Computed values

[DFT (PBE)] CdV2O6 in C2/m, No. 12, in the ZnV2O6 lattice: mean electron mass = 5.65 m_e
[PBE+rVV10L] CrFeZnTl in P4mm, No. 99 (remark: not the ground state): density of states at the Fermi level = 0.555 states/eV per atom, mean Fermi velocity = 2.598 10⁵ m/s, spin polarisation near the Fermi level = 12.64 %, largest spin moment on one atom = 3.105 μB
[HSE06@PBE] farringtonite Mg3P2O8, shear strain of +3% between the [100] and [010] directions: theoretical smallest direct gap = 6.935 eV
[DFT (PBEsol)] AgCuCoSn in F-43m, No. 216: density = 9.903 g/cm³, mean distance to the nearest neighbour = 2.669 Å, lattice constant a = 6.163 Å, mean distance from the Co site to its 8 nearest neighbours = 2.669 Å
[DFT (PBE)] Mg2Zn2S2SeTe in P1, No. 1, biaxially strained by -2% in the (001) plane: lattice constant a = 6.565 Å, lattice constant b = 7.000 Å, lattice constant c = 8.459 Å, density = 3.845 g/cm³, mean distance to the nearest neighbour = 2.438 Å, shortest distance from Zn to its first shell of neighbours = 2.341 Å
[AM05] ScCdInO4 in R3m, No. 160: mean electron mass = 0.23 m_e
[r2SCAN meta-GGA] Na4Mg2CS2 in P4/mmm, No. 123: density of states within about 0.2 eV of the Fermi level = 0.372 states/eV per atom, elastic constant C11 = 82.30 GPa, elastic constant C12 = 27.55 GPa, elastic constant C13 = 13.37 GPa, elastic constant C33 = 41.54 GPa, elastic constant C44 = 17.12 GPa
[DFT (PBE)] PtCoSi in P3m1, No. 156: net moment = 0.16 μB/atom